Simulation summary

Bi$_{3}$Se$_{4}$ (space group R$\bar{3}$m), 2D slab, 1 monolayer by LDA -> D(E) averaged from about 0.2 eV below to about 0.2 eV above E$_{F}$ 0.343 states/eV per atom
ZrNiSi$_{2}$ (space group Pmn2$_{1}$) by PBEsol -> D(E) averaged from about 0.2 eV below to about 0.2 eV above E$_{F}$ 0.284 states/eV per atom
CaBi$_{2}$(001) (space group Cmcm), 6.8 Å thick layer by r2SCAN+D3(BJ) -> D(E) averaged from about 0.2 eV below to about 0.2 eV above E$_{F}$ 0.895 states/eV per atom
NbWS$_{4}$ (space group Cm), 2D slab, 1 monolayer by PBEsol -> D(E) averaged from about 0.2 eV below to about 0.2 eV above E$_{F}$ 0.470 states/eV per atom
3R-NbS2 (space group R3m), sheet, 2 layers by rev-vdW-DF2 -> D(E) averaged from about 0.2 eV below to about 0.2 eV above E$_{F}$ 0.849 states/eV per atom
PdPb2Sn2 (space group P2/c), (100) surface, 18.1 Å film by PBE -> D(E) averaged from about 0.2 eV below to about 0.2 eV above E$_{F}$ 0.452 states/eV per atom
C54 TiGe2 (space group Fddd), (010) surface, 8.5 Å film by optB88-vdW -> D(E) averaged from about 0.2 eV below to about 0.2 eV above E$_{F}$ 0.537 states/eV per atom
NbWC(11$\bar{2}$0) (space group P3m1), 4.6 Å thick layer by PBEsol -> D(E) averaged from about 0.2 eV below to about 0.2 eV above E$_{F}$ 0.910 states/eV per atom
CuAl2-type CrSb$_{2}$(101) (space group I4/mcm), 10.8 Å thick layer by LDA -> D(E) averaged from about 0.2 eV below to about 0.2 eV above E$_{F}$ 0.873 states/eV per atom, spin polarization P close to the Fermi level 29.08 %, maximum atom-resolved spin moment 2.724 μB
Pt (space group Fm$\bar{3}$m) by PBE+rVV10L -> D(E) averaged from about 0.2 eV below to about 0.2 eV above E$_{F}$ 1.886 states/eV per atom, Fermi-surface average of v$_{F}$ 4.054 10⁵ m/s
LaRu$_{2}$P$_{2}$(100) (space group I4/mmm), 8.1 Å thick layer by r2SCAN -> D(E) averaged from about 0.2 eV below to about 0.2 eV above E$_{F}$ 0.610 states/eV per atom
bcc In(001), 13.3 Å thick layer by PBE -> D(E) averaged from about 0.2 eV below to about 0.2 eV above E$_{F}$ 0.641 states/eV per atom
FeB-type TiSi(010), 5.5 Å thick layer by PBE -> D(E) averaged from about 0.2 eV below to about 0.2 eV above E$_{F}$ 0.608 states/eV per atom
TaTiC$_{2}$(110) (space group P4/mmm), 11.0 Å thick layer by r2SCAN -> D(E) averaged from about 0.2 eV below to about 0.2 eV above E$_{F}$ 0.293 states/eV per atom
SnGeSi (space group C2/m) by PBEsol (remark: doubtful) -> D(E) averaged from about 0.2 eV below to about 0.2 eV above E$_{F}$ 0.030 states/eV per atom
ZrGe (space group Pnma), (100) surface, 14.2 Å film by LDA -> D(E) averaged from about 0.2 eV below to about 0.2 eV above E$_{F}$ 0.514 states/eV per atom